Computed values

With r²SCAN, we obtain for the (001) surface plane of Sm3Ir intermetallic (space group Pnma, #62) (Ir termination above Sm) an outward relaxation of surface Ir atoms relative to the slab center of -0.65 Å. With r²SCAN, we obtain for the (100) surface plane of bismuth tungsten oxide Bi2W2O9 (space group Pbcn, #60) (a half-occupied layer of O termination above O and W, from the bulk band edges) an IP of 8.3 eV. With r2SCAN with HSE06 band edges, we obtain for the V_Sr defect in strontium tin oxide SrSnO3 (space group Cmcm, #63) (remark: further charges may be stable) a ZPL position for electron capture by a center of charge -1 of 2.34 eV, a Franck–Condon shift for electron capture at charge -1 of 1.13 eV, a mean phonon energy E_ph for capture of an electron by the -1 charge state of 46 meV, a HR factor S, lower limit (e⁻ capture, charge state -1) of 24.8, a classical barrier for electron capture by multiphonon emission at a center of charge -1 of 0.32 eV and an emission maximum assuming radiative electron capture by a center of charge -1 of 1.21 eV. Calculations on the (100) surface plane of silver bismuth oxide Ag4Bi2O5 (space group Pnna, #52) (O termination above Ag) with r²SCAN yield a calculated E_g,surf of 1.40 eV. Calculations on ordered Mg0.5Hg0.5O(11-26) (space group R-3m, #166) (O termination above MgHg) with r²SCAN yield an E − E_VBM of occupied surface states of 0.83 eV and a direction-averaged surface stress (tensile positive) of -0.7 N/m. Calculations on the Li_In defect in cubic In2O3 (24d site (0.28, 0, 0.25)) with r2SCAN with HSE06 band edges yield a (0/2−) level relative to the valence band maximum of 1.64 eV and a (0/2−) level's depth below the conduction band minimum of 0.96 eV. With r2SCAN with HSE06 band edges, we obtain for the Si_B defect in dolomite-type BaTi(BO3)2 (in the growth regime where the defect forms most readily) (remark: further charges may be stable; The perfect crystal gains by a distortion that a defect or a carrier set off in another calculation, so it is probably unstable at 0 K, and these numbers are for the undistorted form) a defect formation energy E^f for a mid-gap Fermi level of 0.09 eV. With HSE, we obtain for the Lu_Hf–Sr_Hf center in m-HfO2 (remark: the host may rearrange around Lu_Hf–Sr_Hf(+2); the host may rearrange around Sr_Hf(+2)) a pairing energy (positive means attraction) for Fermi level at the host's own trapped hole's level of 0.14 eV. With r²SCAN, we obtain for the (10-10) surface plane of niobium sulfide Nb3S4 (space group P63/m, #176) (Nb termination above S and, on the other side, S termination above S and S) an average surface formation energy of 0.80 J m-2 and a half the trace of the mean surface stress tensor (tensile positive) of 0.7 N/m. Calculations on the (103) surface of TaNb2Mo3 (space group P4/mmm) (ending in TaNb2Mo3 over TaNb2Mo3) with r²SCAN yield a direction-averaged surface stress (tensile positive) of 3.8 N/m. Calculations on the (10-10) surface of Sr6Pd2Au (space group P-31m) (ending in Sr2Pd over Sr2Pd and, on the other side, ending in Sr2Au over Sr2Pd) with r²SCAN yield an average surface formation energy of 0.58 J m-2 and a half the trace of the mean surface stress tensor (tensile positive) of 0.1 N/m. Calculations on a disordered solid solution of FeNiMnAl (space group I4/mmm, #139) with r²SCAN yield a formation energy from the elements of -0.3 eV/atom.